DFT results

- InTa4C2As (P-6m2, no. 187): r2SCAN meta-GGA volume per atom 14.9 Å3/atom
- Ba3Pt2In9 (Immm): r2SCAN meta-GGA volume per atom 27.6 Å3/atom